Calculated properties

[r2SCAN meta-GGA] As vacancy in the interface region of Al2O3 on As-terminated In0.5Ga0.5As(001), 3.8 Å into the In0.5Ga0.5As from interface 1, the upper As-terminated (001) face of In0.5Ga0.5As against Al2O3, at a site bonded to 2 Ga + 2 In, Fermi level at the VBM of In0.5Ga0.5As, against grey As (remark: one site in one model; not checked against measurements): defect formation energy in charge state +3 = 3.37 eV, defect formation energy in charge state +2 = 3.27 eV
[RPBE//rev-vdW-DF2] the reaction SiH2Cl2* → SiHCl2* + H* on Si-terminated NbSi2(10-12) precovered with 9.1 Cl per nm², 1.53 nm² cell (remark: the layer has a lower arrangement that the search missed; the surface itself rearranges; counts from the reactant's rearranged layer; the top may be too high, as its layer is in a higher form than the reactant's; the search may have missed a lower arrangement of the layer; may include a further rebuilding of the surface; the barrier may be far too high, as the top wasn't joined to the reactant; any barrier to entering the layer is left out; no saddle, as the path falls straight to the products): barrier along the proposed path, relative to the gas-phase reactant = 2.44 eV
[r2SCAN meta-GGA] reduced-density amorphous InGaZnO4 (ρ = 5.24 g cm⁻³), O atom (bonded to 1 Ga and 2 Zn; 3.13 Å from the defect) at interstitial H (charge -1; as a hydroxyl; nearest metals Zn at 2.5 Å, Zn at 2.6 Å, In at 2.8 Å, Ga at 2.9 Å and Zn at 3.1 Å) (remark: such values missed their lab check; a learned potential made the glass; the structure isn't a minimum in HSE06; metals trap two of the electrons, and in HSE06 such forms are almost never as stable as charge +1): ¹⁷O quadrupolar coupling constant C_Q = 4.59 MHz, quadrupole asymmetry parameter η = 0.43
[optB88-vdW//rev-vdW-DF2] reaction SiH2I2* → SiHI2* + H* on Si-terminated IrSi(011) (axes b < a < c) precovered with 2.5 CH2CHCH2 per nm², A = 1.57 nm² (remark: the same calculation in rev-vdW-DF2 missed its lab check on clean surfaces' barriers; it may split as it lands): activation energy from the adsorbed reactant = 0.30 eV
[r²SCAN+rVV10] one Zr atom on free-standing monolayer 1T-TiS2 with one S vacancy in the upper face, where it lands from above (remark: the atom pulls one of the sheet's from its place): q_Bader(Zr) = 1.68 e, Hirshfeld spin moment of Zr = 0.04 Bohr magnetons, net spin moment = 4 Bohr magnetons, minimum Zr–S separation = 2.36 Å, minimum Zr–Ti separation = 2.90 Å
[DD-r²SCAN] baddeleyite-type hafnium oxide, complex of an interstitial hydrogen atom and a hafnium vacancy defect, N↑ − N↓ equivalent to 1 μB at q = -2 and 0 μB at q = -3 (remark: one charge is never the lowest (negative U); the carrier changes its orbital on the way; the host also self-traps holes; such barriers missed their lab check, and real ones can be far lower): Marcus-theory energy barrier to hole capture, initial charge -3 = 0.05 eV
[DFT (PBEsol)] cluster of 3 Bi atoms on the clean rutile TiO2(110) surface, unreacted on the surface (remark: the same calculation in r2SCAN+rVV10 missed its lab check; depends on the slab's thickness): total energy difference, heaped or upright configuration minus flat-lying configuration = 1.09 eV
[r²SCAN+rVV10] phosphorus (Cmce), cleavage fracture on (001) planes, black phosphorus structure, a < c < b (remark: this method missed its lab check; leaves out plastic flow and lattice trapping): ideally brittle (Griffith) mode I toughness, minimised over crack front orientation = 0.152 MPa m^0.5, highest mode-I Griffith critical stress intensity KG among all crack-front directions = 0.288 MPa m^0.5
[G0W0@ωB97X-D3(BJ)//ωB97X-D3(BJ)] gaseous Si(iBu)F3, name: trifluoro(isobutyl)silane: binding energy of occupied level 1, counted from the highest, with levels of like energy grouped = 11.8 eV, binding energy of occupied level 2, counted from the highest, with levels of like energy grouped = 12.4 eV, binding energy of occupied level 3, counted from the highest, with levels of like energy grouped = 12.4 eV, binding energy of occupied level 4, counted from the highest, with levels of like energy grouped = 13.2 eV, binding energy of occupied level 5, counted from the highest, with levels of like energy grouped = 14.1 eV, binding energy of occupied level 6, counted from the highest, with levels of like energy grouped = 14.2 eV
[rev-vdW-DF2//r²SCAN+rVV10] fluorinated α-Al2O3 (0001) surface with an F coverage of 10.2 nm⁻², ligand transfer F* + SiCl(CH3)3 → Cl* + SiF(CH3)3, which hands Cl to a top Al atom (originally bonded to 2 O and 2 F), cell area 1.37 nm² (remark: r2SCAN+rVV10 missed its lab check on barriers; the starting site has a lower form): activation energy from the adsorbed state = 0.46 eV, transition-state energy vs. reactants at infinite separation = -0.24 eV, activation energy of the reverse reaction, measured from the adsorbed products = 0.64 eV
[LAK ΔSCF on r²SCAN geometries] amorphous In-Zn oxide (In:Zn = 2:1), nearest metal to an H on metal at interstitial H (charge -1) (remark: not checked against measurements; a learned potential made the glass; without the cell's charged background, about 0.2 eV higher per unit of positive charge; some sites may ionize in a larger cell; some sites include a lasting rearrangement of the glass; most sites probably have a lower form): average Zn 2p binding energy shift for 16 sites occupied by Zn, with respect to the Zn average in the defect-free film = 0.04 eV, Zn 2p BE shift vs. the defect-free film's Zn mean (lowest of 16 Zn sites) = -0.43 eV, Zn 2p core-level shift (CLS) from the mean Zn 2p BE of the defect-free film, maximum across the 16 sites that are Zn = 0.50 eV, Zn 2p XPS binding energy shift from the zinc average of the defect-free film, mean of the 11 sites coordinated to 3 O and 1 H = 0.08 eV, Zn 2p XPS binding energy shift from the zinc average of the defect-free film, mean of the 4 sites coordinated to 4 O and 1 H = 0.00 eV
[HSE06 on r²SCAN geometries] amorphous In-Ga-Zn oxide (In:Ga:Zn = 1:3:2), Ga atom (bonded to 4 O; to 5 O without the defect; 2.03 Å from the defect) at an O vacancy (charge 0; the missing O was bonded to 1 In, 2 Ga and 1 Zn; nearest metals In at 1.6 Å, Ga at 2.0 Å, Zn at 2.1 Å, Ga at 2.2 Å and Zn at 3.6 Å) (remark: such values missed their lab check; a learned potential made the glass): NQCC C_Q for Ga-71 = -16.1 MHz
[r²SCAN ΔSCF on r²SCAN+rVV10 geometries] clean TiN(100), N atom (in C12H29N3Ta; bonded to 2 C and Ta, and to Ti of the surface) of the adsorbed product of the step Ta(NtBu)(NEt2)3 → Ta(NtBu)(NEt2)2* + NEt2*, 0.86 nm⁻² coverage (remark: not checked against measurements; the product may have lower forms; the hole is probably overscreened in this small cell): core-level N 1s binding-energy shift (relative to N bonded to 2 C and Ta in gaseous Ta(NtBu)(NEt2)3, after adding the adsorbate-free surface's work function) = -0.91 eV, final-state (screening) part of the N 1s shift (relative to N bonded to 2 C and Ta in gaseous Ta(NtBu)(NEt2)3, after adding the adsorbate-free surface's work function) = -1.84 eV
[transition-state theory with Eckart tunneling on CCSD(T)//ωB97X-D3(BJ)] gas-phase reaction AlH(CH3)Cl + HCl → AlHCl2 + CH4 (remark: the same calculation in ωB97M-V missed its lab check on rates): log10 k_HPL at 100 °C (k in cm³/molecule/s) = -15.7, log10 k_HPL at 200 °C (k in cm³/molecule/s) = -15.1, log10 k_HPL at 300 °C (k in cm³/molecule/s) = -14.8, log10 k_HPL at 400 °C (k in cm³/molecule/s) = -14.5
[r²SCAN+rVV10] 4-atom magnesium cluster on the (110) surface of molybdenum, lowest in energy among the flat-lying isomers: r_min(Mg-Mg) within the cluster = 3.11 Å, shortest distance to a surface Mo atom = 2.75 Å, Bader net charge on the supported cluster (positive = electron-deficient) = 4.32 e, sum of the Hirshfeld spin moments of the cluster atoms = 0.0 Bohr magnetons, cluster/support interaction energy with the isolated cluster kept at its adsorbed geometry (positive for attraction) = 8.73 eV
[HISS] B on Si's site with added H near the interface of SiO2 on Si0.75Ge0.25(001) strained to Si, 3.5 Å deep in Si0.75Ge0.25, measured from interface 1 (remark: one site in one model; shallow levels aren't counted): defect charge q stable over the whole Si0.75Ge0.25 bandgap = 0.00 e
[ωB97M-V/C-PCM//B3LYP-D4] Ge–O bond cleavage in Ge(OH)3-OSiH3 (a cluster model of SiGe oxide) by aqueous HF2⁻, 2 extra explicit H2O, [etchant] = 1 M, associative pathway (remark: this method missed its lab check): ΔG‡ at 25 °C (maximum rise in G from the reactants or any prior minimum) = 34.1 kJ/mol, log₁₀(k_TST/s⁻¹) per bond (25 °C, [etchant] = 1 M) = 6.8
[r²SCAN+rVV10] Si0.5Ge0.5(100)(2×1) with two H per dimer (one on each atom), etch step (*Ge)(*Si)Si(OH)2 + H2O(g) + H2O(g) → (*Si)Si(OH)3 + *GeH + H2O(g) (H2O breaking the Si-Ge back bond, with a second H2O as the proton's relay; once the site has reacted with 1 H2O), at the Si that loses its 2.40 Å bond, starting from O at 1.64 and 1.65 Å, Si at 2.36 Å and Ge at 2.40 Å, 1.22 nm² surface cell (remark: its k-points omit Γ, so the gap may be too wide; one random arrangement of the alloy): calculated band gap of the thin slab before the reaction step, including surface states = 1.71 eV, calculated energy gap Eg of the thin slab with its surface states at the transition state = 1.43 eV, calculated HOMO–LUMO gap of the thin slab after the step (including surface states, any gaseous product removed) = 1.79 eV
[r²SCAN+rVV10] tetragonal (P4mm) PbZr0.5Ti0.5O3(001) sandwiched between short-circuited Cu(001) electrodes, 16 cation planes thick, ending in (Zr,Ti)O2 below and PbO above, ordered alloy, fcc Cu strained to fit the film, single domain, polarized away from the top interface (remark: not checked against measurements; an interface reacted): out-of-plane zero-field polarization of the structure at the film center = 80.9 μC/cm2, electric flux density at the center of the film = 79.8 μC/cm2, out-of-plane strain ε33 at the film's midplane (reference: bulk at the same in-plane lattice) = -0.3 %
[harmonic transition-state theory on r²SCAN+rVV10//rev-vdW-DF2] Ir(100) surface reaction Ir(cyclo[CH2CHCHCHCHCH])(MeCp)* → Ir(MeCp)* + cyclo[CH2CHCHCHCHCH]* (remark: the same calculation in rev-vdW-DF2 missed its lab check on barriers; a bond is so stretched that an adsorbate may be little more than its pieces; an adsorbate's ring lies on the surface, and has nearly left its metal; the barrier may be too low, as DFT didn't follow the whole path): log10 kf(200 °C) in s⁻¹ = 7.9, log10 kf(300 °C) in s⁻¹ = 8.7, log10 kf(400 °C) in s⁻¹ = 9.3
[PBEsol with a finer k-mesh on r²SCAN+rVV10 geometries] orthorhombic (Pca2_1) HfO2(001) ferroelectric capacitor with O-terminated IrO2(100) electrodes at zero bias, 8 cation planes thick, rutile IrO2 strained to fit the film, abrupt single-domain model, polarization counted from cubic fluorite, polarized from bottom to top, with one O moved from the film's outermost layer into the electrode at the top interface, one per 79 Å², neutral cell (remark: the same calculation in r2SCAN+rVV10 missed its lab check; the electrode is strained by up to 5.1%; the film became distorted at an interface): energy to transfer that O atom into the electrode = 5.85 eV
[HSE06 hybrid DFT] N_O defect in a-Ga-Zn-O (Ga/Zn = 5/1), O site, originally CN = 3 with r(O–Ga) = 1.84, 1.86, 2.01 Å, EC − EF = 0, w.r.t. ½N2 and ½O2 (remark: a learned potential made the glass; not checked against measurements, and a related check on crystals missed; one site in one model; may include the glass's own relaxation): formation energy in charge state -1 = 3.37 eV
[r²SCAN on r²SCAN+rVV10 geometries] hydroxylated α-cristobalite SiO2(101) (single silanols, 4.9 OH/nm²), C atom (in C6H18ClSb2Si2; bonded to 3 H and Si; one of 6 alike) of the adsorbed product of the step O-SbCl2* + Sb(SiMe3)3 → O-SbCl(Sb(SiMe3)2)* + SiMe3Cl (earlier: SbCl3 binds at O-H and loses Cl as HCl), 0.61 nm⁻² coverage (remark: the product may have lower forms): net Bader charge of the carbon atom in the ground state = -0.72 e, difference between the highest and lowest initial-state C 1s shifts of like atoms = 0.55 eV
[optB88-vdW//rev-vdW-DF2] the reaction Ni(CH2CHCH2)(Cp)* → Ni(CH2CHCH)(Cp)* + H* on Ni/Si-terminated NiSi(111) precovered with 2.6 H per nm², 1.16 nm² cell (remark: the same calculation in rev-vdW-DF2 missed its lab check on clean surfaces' barriers; the surface itself rearranges; the layer rearranges into a higher form than its reference, and a lower one may exist): saddle-point energy with respect to the gaseous reactant = -0.05 eV, change in transition-state energy from the clean surface, with both energies relative to the gas = 0.59 eV
[r2SCAN meta-GGA] silicon carbodiimide nitride (Aea2), copper substituting for silicon: r_min(Cu–N), charge state q = -1 = 1.89 Å, off-center displacement of Cu (charge state -1) = 0.25 Å, r_min(Cu–N), charge state q = -2 = 1.92 Å, off-center displacement of Cu (charge state -2) = 0.27 Å, r_min(Cu–N), charge state q = -3 = 1.91 Å, off-center displacement of Cu (charge state -3) = 0.28 Å
[HSE06 on r²SCAN geometries] a-In2O3, In atom (bonded to 6 O; 3.90 Å from the defect) at interstitial H (charge -1; as H on metal; nearest metals In at 1.9 Å, In at 2.0 Å, In at 2.8 Å, In at 3.3 Å and In at 3.6 Å) (remark: such values missed their lab check, which had only other elements; a learned potential made the glass; usually not the lowest form at this charge): ¹¹⁵In quadrupolar coupling constant C_Q = -200 MHz
[transition-state theory on PBEsol] a single Cu adatom at a B step (with a triangular microfacet) of Pd(111) (remark: the same calculation in r2SCAN+rVV10 missed its lab check on barriers; the program warned about an electronic state; the prefactor is assumed, and may be tenfold off): push-out rate per path for descending the step at 25 °C = 2.6e+06 s⁻¹, push-out rate per path for descending the step at 100 °C = 4e+07 s⁻¹, push-out rate per path for descending the step at 250 °C = 9.1e+08 s⁻¹, push-out rate per path for descending the step at 400 °C = 5.2e+09 s⁻¹
[r²SCAN+rVV10] initially bare NbN(100) after substitution of 2.6 N per nm², each by 3 Cl, removal of one surface atom as NbCl(g), cell area 0.78 nm² (remark: not checked against measurements; an upper bound): energy cost of removal at the easiest site found, with any ligands abstracted from the surface = 7.26 eV
[r²SCAN ΔSCF] amorphous In-Ga-Zn oxide (In:Ga:Zn = 3:1:1), O atom (neighbours Zn at 1.91 Å (which has 4 O), Zn at 1.97 Å (3 O), In at 2.04 Å (4 O); 2.39 Å from the defect) at an O vacancy (charge 0; the missing O was bonded to 2 In and 2 Zn; nearest metals Zn at 1.6 Å, Zn at 1.8 Å, In at 1.8 Å, In at 2.5 Å and Zn at 3.7 Å) (remark: not checked against measurements; a learned potential made the glass): O 1s BE shift vs. mean O BE of the defect-free film = -0.41 eV
[HSE06 (partly with r²SCAN force constants) + T-matrix and Boltzmann transport] β-Ga2O3 (C2/m), V on Ga's site, octahedral Ga site, charge +2, no free-carrier scattering, 1e20 defects/cm³, averaged over directions (remark: the same calculation in r2SCAN missed its lab check on dopants that give free carriers; the defect's scattering is probably a little low; the change in the bonds probably reaches beyond the atoms calculated; probably a little high, from the phonon mesh): decrease in the lattice contribution to the thermal conductivity at 300 K = 21 %, defect-induced thermal resistivity at 300 K = 16 m K/kW
[HSE06//r²SCAN+rVV10] rearranged bare (0001)-oriented beta-Si3N4 surface after adsorbing 9.3 × 10¹⁴ Cl atoms/cm², cell area 1.50 nm² (remark: a rebuilt layer, which a real surface needn't reach): Ev of the slab's upper half relative to E_vac = -7.44 eV, lowest unoccupied state in the upper half of the slab, referenced to the vacuum level = -2.56 eV
[r²SCAN on HSE06 geometries] germanium, complex of a lattice vacancy and antimony at a substitutional site, at the measured lattice, charge 0, spin 1/2, about Cs symmetry, nucleus: Ge with 3 Ge at 2.47 Å, with the most spin: atomic spin population (Voronoi partitioning) = 0.417 electrons